Calculated properties

r2SCAN with semicore states run on amorphous In-Zn oxide (In:Zn = 1:3), O atom (bonded to 1 In and 4 Zn at 1.99 to 2.31 Å), defect-free, quenched sample 7 (remark: such values missed their lab check; a learned potential made the glass) finished: NQCC C_Q for ¹⁷O = 1.97 MHz
ωB97M-V//r2SCAN+rVV10 run on ZnF2(101), reaction ZnCl* + F* + SiCl4(g) → ZnCl2* + SiFCl3(g) at a top Zn atom (originally bonded to 5 F), 1.32 nm² cell (remark: not checked against measurements; a state may be metastable) finished: energy change on ligand uptake = -0.81 eV
B3LYP-D4/C-PCM run on first transition state in the aqueous cleavage of the Si-N bond of Si(CH3)3-NHSiH3 (a cluster model of SiCN) by two HF, 3 further explicit waters, etchant at 1 mol/L, its parts already together, associative path; at this point: Si-F forms and H transfer finished: silicon–nitrogen separation along the bond to the leaving group = 1.968 Å, absolute value of the imaginary frequency = 136 1/cm, Si-F distance (forming bond) = 2.267 Å, angle of the bond being formed to the leaving-group bond = 178 degrees
LAK ΔSCF on r2SCAN geometries run on amorphous InZnO_x (In/Zn = 2/1), In atom (neighbours O at 2.07, 2.19, 2.22, 2.27 and 2.35 Å; H at 1.83 Å; nearest metal In at 3.12 Å; 1.83 Å from the defect) at interstitial H (charge -1; as H on metal; nearest metals In at 1.8 Å, In at 2.1 Å, In at 2.4 Å, Zn at 3.0 Å and Zn at 3.1 Å) (remark: not checked against measurements; a learned potential made the glass; usually not the lowest form at this charge; without the cell's charged background, about 0.2 eV higher per unit of positive charge) finished: In 3d core-level binding energy shift relative to the In average in the defect-free film = -0.44 eV
RPBE//rev-vdW-DF2 run on reaction HCOOH* → HCO* + OH* on Ru(0001) precovered with 1.3 chd per nm², 1.59 nm² cell, chd: 1,3-cyclohexadiene (remark: not checked against measurements; an adsorbed state may be short-lived; the search may have missed a lower arrangement of the layer) finished: reaction energy with each species adsorbed separately = -0.22 eV
r²SCAN run on Ta2C (space group P-3m1), interstitial Cl, another low site, Cl takes a site of C and pushes that atom out, Cl next to 6 Ta and 1 C, host C displaced off the lattice sites, 0.22 Å from the nearest ideal C site finished: partial charge on chlorine from Bader analysis = -1.06 e, Cl Bader volume = 13.9 Å3
rev-vdW-DF2 run on a single Ir adatom on monolayer MoS2 under 3% of biaxial tension (remark: the same calculation in r2SCAN+rVV10 missed its lab check on barriers) finished: minimum activation energy for surface diffusion by hopping = 0.581 eV
PBEsol ΔSCF on r2SCAN geometries run on monoclinic HfO2(010) between Mo(110) electrodes with 5.6 more O per nm², O atom (bonded to 4 Hf at 2.12 to 2.21 Å; 2.6 Å from the defect's centre; 4.2 Å into the monoclinic HfO2(010) from the electrode's outer plane) at N on O's site (4.5 Å into the monoclinic HfO2(010) from the electrode's outer plane) in a stack (remark: atoms' shifts narrowly missed their lab check; one small model of the interface; the oxide's binding energies are probably too high) finished: O 1s CEBE (zero at EF, scale calibrated to one measured line) = 531.29 eV
HSE06 + one-dimensional multiphonon theory run on anatase O2Ti, substitutional copper impurity at the titanium site, spin magnetic moments of 4 and 3 μB in charge states +1 and 0, respectively (remark: the same atoms are lower as another defect; the host also self-traps holes; from an extrapolated curve; such values missed their lab check badly, and real capture can be far faster) finished: direct MPE hole capture cross section at 300 K (initial charge 0) = 4.4e-15 cm², direct MPE hole capture cross section at 150 K (initial charge 0) = 6.2e-15 cm², direct MPE hole capture cross section at 450 K (initial charge 0) = 3.5e-15 cm², direct multiphonon rate coefficient for hole capture at T = 300 K into the defect with initial charge q = 0 = 4.2e-08 cm³/s, thermal activation energy of σp near 300 K, hole capture by the defect in charge state 0 = -0.01 eV
RPBE run on Mo (space group Im-3m, no. 229), periodically ordered alloy containing 1 Si_Mo per 16 Mo lattice sites, charge-neutral Mo15Si cell with Pm-3m symmetry finished: average lattice parameter a referred to the host unit cell = 3.162 Å
transition-state theory with Eckart tunneling on PW6B95-D3(BJ)//ωB97X-D3(BJ) run on gas-phase reaction Nb(CH3)3Cl2 + CH3OH → Nb(CH3O)(CH3)3Cl + HCl (remark: the same calculation in ωB97M-V missed its lab check on rates) finished: log10 k_HPL at 100 °C (k in cm³/molecule/s) = -17.8, log10 k_HPL at 200 °C (k in cm³/molecule/s) = -17.0, log10 k_HPL at 300 °C (k in cm³/molecule/s) = -16.5, log10 k_HPL at 400 °C (k in cm³/molecule/s) = -16.0
r2SCAN+rVV10 run on Si(100)-(2×1):H with one H per dimer atom, etch step (*Si)2SiI2 + HI(g) → (*Si)SiI3 + *SiH (HI breaking the Si-Si back bond; once the site has reacted with 1 HI), simulation cell of 1.18 nm² finished: ΔE_ZPE, adsorbed reactant to TS = -0.03 eV, ZPE(TS) − ZPE(separated reactants) = -0.01 eV, change in zero-point energy upon adsorption, before reaction = 0.02 eV, zero-point term in the energy of reaction, referenced to the separated reactants = 0.08 eV
rev-vdW-DF2 run on the reaction SiH2Cl2* → SiHCl2* + H* on Si-terminated C54-TiSi2(111) precovered with 1.7 C6H6 per nm², 1.82 nm² cell finished: Si–H distance in the transition state, breaking bond = 2.17 Å, magnitude of the imaginary vibrational wavenumber at the saddle point, slab kept rigid = 231 1/cm, q_ads(TS), net Bader charge = -1.00 e, ZPE(TS) − ZPE(reactant state) = -0.01 eV
rev-vdW-DF2 run on adsorbed OH on Si-terminated NbSi2(10-12) carrying 13.7 pre-adsorbed O per nm², in-plane cell area 1.53 nm² (remark: the surface itself rearranges; the layer has a lower arrangement that the search missed; may include a further rebuilding of the surface) finished: d(O_ads–Si_surf), shortest = 1.61 Å, length of the O–H bond in the adsorbed state = 0.97 Å
CCSD(T)//ωB97X-D3(BJ) run on gas-phase dissociative ionization e⁻ + Sb(NMe2)3 → Sb(NMe2)2⁺ + NMe2 + 2 e⁻ (remark: not checked against measurements) finished: thermochemical onset at 0 K = 8.37 eV
HISS run on O dangling bond (backed by one Al) near the interface of amorphous Al2O3 on monolayer WSe2, 1.1 Å into the amorphous Al2O3 from interface 2, total charge 0, reaction: O-H → bare O + H on a nearby anion (remark: one path at one site in one model; not checked against measurements) finished: energy of the initial state relative to the neutral passivated site alone = 0.15 eV, energy of the transition state relative to the neutral passivated site alone = 1.21 eV, energy of the final state relative to the neutral passivated site alone = 0.98 eV
HSE06 on r2SCAN geometries run on added Zn atom in a-Ga2O3, EF at midgap (remark: not checked against measurements; a learned potential made the glass) finished: minimum-energy charge state q = 2 e
LDA on r2SCAN+rVV10 geometries run on t-ZrO2 (101) slab in vacuum (P42/nmc, 6 cation layers), 3.6 × 3.6 × 5.2 Å indexing cell, p(1×2), bare, 2 Al_Zr with 1 V_O per 91 Å² cell, dopants away from both surfaces in the middle layers (remark: not checked against measurements) finished: E_sol(Al) w.r.t. α-Al₂O₃ and monoclinic ZrO2 = 1.051 eV per Al, magnitude of the dopant-induced change in the vacuum potential step across the slab = 0.24 eV
HSE06 on r2SCAN+rVV10 geometries run on parallel-aligned van der Waals bilayer of WGe2N4 with an AbBcBbA bottom layer and a BcCaCcB top layer, site order: bottom to top, uppercase = anion (remark: not checked against measurements) finished: average electrostatic potential at the top-layer atoms relative to the bottom-layer atoms = 119.1 mV
LAK on r2SCAN geometries run on amorphous InZnO_x (In/Zn = 5/1), In atom (bonded to 5 O at 2.08 to 2.24 Å), no defects, quench #6 (remark: such values missed their lab check, which had only other elements; a learned potential made the glass) finished: nuclear quadrupole interaction constant C_Q(¹¹⁵In) = 252 MHz
r2SCAN with semicore states run on amorphous In-Zn oxide (In:Zn = 1:5), Zn atom (bonded to 4 O at 1.95 to 2.06 Å), defect-free, quenched sample 5 (remark: such values missed their lab check; a learned potential made the glass) finished: electric quadrupole interaction constant C_Q(⁶⁷Zn) = 19.0 MHz
r2SCAN + transition-state theory with a kT/h prefactor run on •Si≡(Ge,O,Si) dangling bond near the interface of the HfO2/SiO2/Si0.5Ge0.5(001) stack with the Si0.5Ge0.5 strained to Si, 0.4 Å into the Si0.5Ge0.5 from interface 4, the lower (001) face of Si0.5Ge0.5 against SiO2, total charge 0, reaction: Si-H + H2O → Si-OH + H2 (remark: one path at one site in one model; the products have a lower arrangement; not checked against measurements) finished: decadic logarithm of the ZPVE-corrected rate constant of the reverse reaction in s⁻¹ at 125 °C = -4.9, decadic logarithm of the ZPVE-corrected rate constant of the reverse reaction in s⁻¹ at 400 °C = 2.6
harmonic transition-state theory on rev-vdW-DF2 run on reaction cyclo[CH2CH2CH2CH2CH2CH2CH2CH]* → cyclo[CH2CH2CH2CH2CH2CH2CHCH]* + H* on Al/Cu-terminated θ-CuAl2(101) (remark: this method missed its lab check on barriers) finished: log10 of the forward rate constant in s⁻¹ at 200 °C = 2.6, log10 of the forward rate constant in s⁻¹ at 300 °C = 4.5, log10 of the forward rate constant in s⁻¹ at 400 °C = 5.8, log10 of the reverse rate coefficient in s⁻¹ per surface site at 300 °C, for unit coverages of the reacting species = 7.1
transition-state theory with Eckart tunneling on ωB97M-V//ωB97X-D3(BJ) run on the gas-phase ligand exchange HfH(CH3O)3 + AlH3 → HfH2(CH3O)2 + AlH2(CH3O) (remark: not checked against measurements; in ωB97M-V at 300 °C it's limited by the products' separation, so only an upper bound; overstated, as the saddle lies below the reactants; the pair may be trapped as a complex) finished: log10 k_HPL at 100 °C (k in cm³/molecule/s) = -13.9, log10 k_HPL at 200 °C (k in cm³/molecule/s) = -12.4, log10 k_HPL at 300 °C (k in cm³/molecule/s) = -11.4, log10 k_HPL at 400 °C (k in cm³/molecule/s) = -10.9